With r2SCAN molecular dynamics, we obtain for a PKA on the Ga sublattice of ordered In0.5Ga0.5As (CuAu-ordered zinc blende structure, bonded to 4 As, 144-atom cell at 0 K, kicked about 3° off [001], 55° from pointing at a bonded neighbour, on a line that passes 1.9 Å from the As atom 4.6 Å ahead, one trajectory after a recoil of 14.3 eV) a distance of the struck atom from its site (at 6.6 fs) of 0.41 Å, a distance of the struck atom from its site (at 8.43 fs) of 0.52 Å, a distance of the struck atom from its site (at 12.17 fs) of 0.75 Å, a distance of the struck atom from its site (at 18.04 fs) of 1.08 Å, a distance of the struck atom from its site (at 26.37 fs) of 1.53 Å and a distance of the struck atom from its site (at 39.6 fs) of 2.20 Å.
With r2SCAN molecular dynamics, we obtain for a PKA on the Te sublattice of antimony telluride (Sb2Te3) (tetradymite structure, bonded to 3 Sb, 140-atom cell at 0 K, at r2SCAN+rVV10's lattice, kicked along [0.68 -1 0.32 0.05], 28° from pointing at a bonded neighbour, on a line that passes 1.2 Å from the Te atom 4.1 Å ahead, one trajectory after a recoil of 18.8 eV) a distance of the struck atom from its site (at 885 fs) of 3.62 Å.
Calculations on a PKA on the P sublattice of cubic indium phosphide (InP) (space group F-43m) (bonded to 4 In, 144-atom cell at 0 K, kicked about 3° off [-1-1-1], 3° from pointing at a bonded neighbour, on a line that passes 0.1 Å from the In atom 2.5 Å ahead, one trajectory after a recoil of 17.2 eV) with r2SCAN molecular dynamics (remark: may be off, as a trajectory didn't conserve energy well) yield a distance of the struck atom from its site (at 39.32 fs) of 0.54 Å, a distance of the struck atom from its site (at 57.67 fs) of 1.57 Å, a distance of the struck atom from its site (at 87.47 fs) of 2.82 Å, a distance of the struck atom from its site (at 132.72 fs) of 3.00 Å, a distance of the struck atom from its site (at 195.33 fs) of 3.42 Å and a distance of the struck atom from its site (at 289.25 fs) of 3.27 Å.
With r2SCAN molecular dynamics, we obtain for a PKA on the F sublattice of aluminum fluoride (AlF3) (α-AlF3 structure, bonded to 2 Al, 176-atom cell at 0 K, kicked along [-0.81 -0.19 1 0.1], 79° from pointing at a bonded neighbour, on a line that passes 0.8 Å from the F atom 3.3 Å ahead, one trajectory after a recoil of 35.7 eV) a distance of the struck atom from its site (at 342.26 fs) of 3.20 Å.
With r2SCAN molecular dynamics, we obtain for a PKA on the Al sublattice of cubic aluminum antimonide (AlSb) (space group F-43m) (bonded to 4 Sb, 144-atom cell at 0 K, kicked along [0.34 0.92 -1], 49° from pointing at a bonded neighbour, on a line that passes 1.1 Å from the Al atom 4.2 Å ahead, one trajectory after a recoil of 7.57 eV) a distance of the struck atom from its site (at 35.84 fs) of 2.15 Å, a distance of the struck atom from its site (at 54.35 fs) of 2.99 Å, a distance of the struck atom from its site (at 83.2 fs) of 3.82 Å, a distance of the struck atom from its site (at 122.16 fs) of 4.30 Å, a distance of the struck atom from its site (at 180.6 fs) of 4.84 Å and a distance of the struck atom from its site (at 273.12 fs) of 5.24 Å.
With r2SCAN molecular dynamics, we obtain for a recoiling Mg atom in MgO (space group Fm-3m) (bonded to 6 O, 184-atom cell at 0 K, kicked along [-1 0.09 0.76], 37° from pointing at a bonded neighbour, on a line that passes 0.5 Å from the Mg atom 2.9 Å ahead, one trajectory after a recoil of 74 eV) a distance of the struck atom from its site (at 3.25 fs) of 0.78 Å, a distance of the struck atom from its site (at 4.67 fs) of 1.11 Å, a distance of the struck atom from its site (at 7.14 fs) of 1.63 Å, a distance of the struck atom from its site (at 10.48 fs) of 2.18 Å, a distance of the struck atom from its site (at 15.55 fs) of 2.46 Å and a distance of the struck atom from its site (at 22.49 fs) of 2.63 Å.
With r2SCAN molecular dynamics, we obtain for a PKA on the Si sublattice of hexagonal silicon carbide (SiC) (space group P63mc) (4H polytype, on one of the polytype's inequivalent sites, bonded to 4 C, 192-atom cell at 0 K, kicked about 3° off [11-20], 37° from pointing at a bonded neighbour, on a line that passes 0.2 Å from the Si atom 3.1 Å ahead, one trajectory after a recoil of 56.3 eV) a distance of the struck atom from its site (at 36.87 fs) of 3.01 Å, a distance of the struck atom from its site (at 55.42 fs) of 3.52 Å, a distance of the struck atom from its site (at 83.25 fs) of 3.65 Å, a distance of the struck atom from its site (at 124.05 fs) of 3.71 Å, a distance of the struck atom from its site (at 184.47 fs) of 3.45 Å and a distance of the struck atom from its site (at 277.3 fs) of 3.99 Å.
With r2SCAN molecular dynamics, we obtain for a PKA on the Mo sublattice of molybdenum disulfide (MoS2) (2H polytype, bonded to 6 S, 150-atom cell at 0 K, at r2SCAN+rVV10's lattice, kicked about 3° off [-1010], 38° from pointing at a bonded neighbour, on a line that passes 1.5 Å from the S atom 1.9 Å ahead, one trajectory after a recoil of 42.8 eV) a distance of the struck atom from its site (at 6.14 fs) of 0.56 Å, a distance of the struck atom from its site (at 10.11 fs) of 0.89 Å, a distance of the struck atom from its site (at 14.62 fs) of 1.22 Å, a distance of the struck atom from its site (at 19.99 fs) of 1.53 Å, a distance of the struck atom from its site (at 31.39 fs) of 2.00 Å and a distance of the struck atom from its site (at 45.82 fs) of 2.40 Å.